Simulation summary

Task: estimate the rev-vdW-DF2 result for Ta(N(CH3)2)(NH) adsorbed on N-terminated ε-TaN(10-11).
Answer: shortest bond from adsorbate Ta to surface N 2.26 Å, shortest bond from adsorbate Ta to surface Ta 2.77 Å, shortest bond from adsorbate N to surface Ta 2.06 Å, Ta-C bond length within the adsorbate 2.60 Å, Ta-H bond length within the adsorbate 2.17 Å and C-H bond length within the adsorbate 1.15 Å